Calculated properties

TlAgV2O6 (C2/c, no. 15) / DFT-r2SCAN / elastic constant (C44): 10.4 GPa / elastic constant (C55): 11.9 GPa / elastic constant (C66): 17.3 GPa / elastic constant (C15): 2.4 GPa / elastic constant (C25): 2.8 GPa / elastic constant (C35): 2.7 GPa
Ta3Ni2Pt3 (Immm, no. 71) / DFT-r2SCAN / elastic constant (C44): 134 GPa / elastic constant (C55): 129 GPa / elastic constant (C66): 109 GPa
LiAlB2O5 (C2/c, no. 15) / DFT-r2SCAN / elastic constant (C11): 71.4 GPa / elastic constant (C12): 60.6 GPa / elastic constant (C13): 36.4 GPa / elastic constant (C22): 85.6 GPa / elastic constant (C23): 28.1 GPa / elastic constant (C33): 154 GPa
ScHfCoSi2 (C2/m, no. 12) / DFT-r2SCAN / elastic constant (C44): 107 GPa / elastic constant (C55): 98.1 GPa / elastic constant (C66): 107 GPa / elastic constant (C15): 2.0 GPa / elastic constant (C25): 7.2 GPa / elastic constant (C35): 10.2 GPa
Ti4Ru3Cu (Pmmm, no. 47) / DFT-r2SCAN / elastic constant (C44): 39.0 GPa / elastic constant (C55): 85.7 GPa / elastic constant (C66): 86.2 GPa
CaZrIr2Al (I-4m2, no. 119) / DFT-r2SCAN / elastic constant (C11): 151 GPa / elastic constant (C12): 107 GPa / elastic constant (C13): 107 GPa / elastic constant (C33): 216 GPa / elastic constant (C44): 26.5 GPa / elastic constant (C66): 66.5 GPa
betaII-Li2MnSiO4 / r2SCAN+U / elastic constant (C11): 206 GPa / elastic constant (C12): 78.4 GPa / elastic constant (C13): 74.2 GPa / elastic constant (C22): 132 GPa / elastic constant (C23): 43.7 GPa / elastic constant (C33): 156 GPa
SnSbSe3 (P21/m) / r2SCAN+rVV10 / elastic constant (C11): 69.3 GPa / elastic constant (C12): 32.0 GPa / elastic constant (C13): 23.8 GPa / elastic constant (C22): 66.7 GPa / elastic constant (C23): 27.3 GPa / elastic constant (C33): 44.3 GPa
C8H7NdO9 (P-1, no. 2) / r2SCAN+rVV10 / elastic constant (C24): 3.5 GPa / elastic constant (C25): 1.5 GPa / elastic constant (C26): -15.3 GPa / elastic constant (C34): 5.2 GPa / elastic constant (C35): -0.9 GPa / elastic constant (C36): -1.7 GPa
Zn2MoO4(TeO3) (P21, no. 4) / DFT-r2SCAN / elastic constant (C44): 28.4 GPa / elastic constant (C55): 25.2 GPa / elastic constant (C66): 29.8 GPa / elastic constant (C15): 8.2 GPa / elastic constant (C25): 10.4 GPa / elastic constant (C35): 9.9 GPa
La3RhIrPdSn3 (P-6) / DFT-r2SCAN / elastic constant (C11): 143 GPa / elastic constant (C12): 64.3 GPa / elastic constant (C13): 79.3 GPa / elastic constant (C33): 162 GPa / elastic constant (C44): 46.5 GPa
HoMgSn (I4/mmm, no. 139) / DFT-r2SCAN / elastic constant (C11): 116 GPa / elastic constant (C12): 53.2 GPa / elastic constant (C13): 22.8 GPa / elastic constant (C33): 138 GPa / elastic constant (C44): 32.7 GPa / elastic constant (C66): 71.2 GPa
ZrNiCu (I4mm, no. 107) / DFT-r2SCAN / elastic constant (C11): 192 GPa / elastic constant (C12): 134 GPa / elastic constant (C13): 110 GPa / elastic constant (C33): 264 GPa / elastic constant (C44): 46.3 GPa / elastic constant (C66): 101 GPa
Rh6PtGa (C2/m, no. 12) / DFT-r2SCAN / elastic constant (C11): 409 GPa / elastic constant (C12): 208 GPa / elastic constant (C13): 164 GPa / elastic constant (C22): 374 GPa / elastic constant (C23): 199 GPa / elastic constant (C33): 422 GPa
KC3O4N3 (C2/m, no. 12) / DFT-r2SCAN / elastic constant (C11): 53.7 GPa / elastic constant (C12): 18.6 GPa / elastic constant (C13): 22.7 GPa / elastic constant (C22): 83.2 GPa / elastic constant (C23): 9.3 GPa / elastic constant (C33): 18.8 GPa
CaSnGeO5 (C2/c, no. 15) / DFT-r2SCAN (remark: elastically unstable) / elastic constant (C11): 166 GPa / elastic constant (C12): 73.7 GPa / elastic constant (C13): 59.4 GPa / elastic constant (C22): 276 GPa / elastic constant (C23): 84.0 GPa / elastic constant (C33): 200 GPa
VW4Mo3 (Immm, no. 71) / DFT-r2SCAN / elastic constant (C44): 118 GPa / elastic constant (C55): 119 GPa / elastic constant (C66): 168 GPa
Ba3Se4I2 (C2/c, no. 15) / r2SCAN+rVV10 / elastic constant (C11): 48.3 GPa / elastic constant (C12): 24.8 GPa / elastic constant (C13): 23.0 GPa / elastic constant (C22): 50.6 GPa / elastic constant (C23): 22.0 GPa / elastic constant (C33): 39.4 GPa
ErPtSb (F-43m, no. 216) / DFT-r2SCAN / elastic constant (C11): 183 GPa / elastic constant (C12): 77.8 GPa / elastic constant (C44): 58.3 GPa
TlRe3S4Cl2 (P-1, no. 2) / r2SCAN+rVV10 / elastic constant (C44): 12.3 GPa / elastic constant (C55): 12.4 GPa / elastic constant (C66): 13.6 GPa / elastic constant (C14): 0.5 GPa / elastic constant (C15): -0.4 GPa / elastic constant (C16): -2.1 GPa
SrAu5 (P6/mmm) / DFT-r2SCAN / elastic constant (C11): 130 GPa / elastic constant (C12): 76.9 GPa / elastic constant (C13): 89.3 GPa / elastic constant (C33): 178 GPa / elastic constant (C44): 21.6 GPa
Cu11Mg4O15 (Pm, no. 6) / DFT-r2SCAN / elastic constant (C46): 4.3 GPa
La3Ni2Zn2 (C2/m, no. 12) / DFT-r2SCAN / elastic constant (C11): 74.6 GPa / elastic constant (C12): 45.4 GPa / elastic constant (C13): 40.3 GPa / elastic constant (C22): 62.6 GPa / elastic constant (C23): 46.8 GPa / elastic constant (C33): 82.2 GPa
NbWMn4 (P-3m1, no. 164) / DFT-r2SCAN / elastic constant (C11): 262 GPa / elastic constant (C12): 25.4 GPa / elastic constant (C13): 58.3 GPa / elastic constant (C33): 294 GPa / elastic constant (C44): 98.4 GPa / elastic constant (C14): 2.1 GPa
BaPdGe2 (Pmmn, no. 59) / DFT-r2SCAN / elastic constant (C44): 34.4 GPa / elastic constant (C55): 4.5 GPa / elastic constant (C66): 43.0 GPa
Li3Al(BO3)2 (P-1, no. 2) / DFT-r2SCAN / elastic constant (C45): -6.7 GPa / elastic constant (C46): -0.3 GPa / elastic constant (C56): -16.1 GPa
BaNiSi3 (Cmcm) / DFT-r2SCAN / elastic constant (C44): 78.7 GPa / elastic constant (C55): 36.6 GPa / elastic constant (C66): 68.8 GPa
C4H12CuN10O2 (P21/c) / r2SCAN+rVV10 / elastic constant (C46): -6.4 GPa
BiAlBr6 (P-1, no. 2) / r2SCAN+rVV10 / elastic constant (C44): 8.1 GPa / elastic constant (C55): 6.1 GPa / elastic constant (C66): 5.3 GPa / elastic constant (C14): -0.3 GPa / elastic constant (C15): 0.3 GPa / elastic constant (C16): -2.3 GPa
Ti5Nb3 (Pmm2, no. 25) / DFT-r2SCAN / elastic constant (C11): 182 GPa / elastic constant (C12): 97.8 GPa / elastic constant (C13): 90.4 GPa / elastic constant (C22): 181 GPa / elastic constant (C23): 94.1 GPa / elastic constant (C33): 163 GPa
L10 PdPt / DFT-r2SCAN / elastic constant (C11): 339 GPa / elastic constant (C12): 152 GPa / elastic constant (C13): 191 GPa / elastic constant (C33): 266 GPa / elastic constant (C44): 77.8 GPa / elastic constant (C66): 37.3 GPa
Mn2(CO3)3 (P-1) / r2SCAN+U / elastic constant (C24): -0.8 GPa / elastic constant (C25): -10.6 GPa / elastic constant (C26): -0.8 GPa / elastic constant (C34): -1.9 GPa / elastic constant (C35): -9.3 GPa / elastic constant (C36): -0.2 GPa